Calculated properties

- amorphous SiO2 with 4.1 OH per nm², etch step (*O)2Si(OH)2 + H3PO4(g) → (*O)Si(OH)2(OPO(OH)2) + *OH (H3PO4 breaking the Si-O back bond; once the site has reacted with 1 H2O), at the Si that starts bonded to O at 1.61, O at 1.63, O at 1.63 and O at 1.63 Å, whose 1.63 Å bond breaks, 1.45 nm² cell: r2SCAN+rVV10 (remark: one patch of a glass that a learned potential made; one site of one small amorphous model; the surface is metastable, as it has a lower form) pre-reaction highest occupied energy level of the slab with respect to vacuum -8.05 eV, lowest unoccupied level of the slab relative to the vacuum level before reaction -1.76 eV, Δμz per cell (TS − initial surface, z pointing out of the surface) -0.22 e Å
- dimerized Si(100)-(2×1) with one terminal Si-F bond per dimer atom, etch step (*Si)2(*SiF)SiF + HF(g) → (*Si)(*SiF)SiF2 + *SiH (HF breaking the Si-Si back bond; biaxially strained by -2%), 1.14 nm² surface cell: r2SCAN+rVV10 (remark: its k-points omit Γ, so the gap may be too wide) pre-reaction highest occupied energy level of the slab with respect to vacuum -6.60 eV, lowest unoccupied level of the slab relative to the vacuum level before reaction -5.20 eV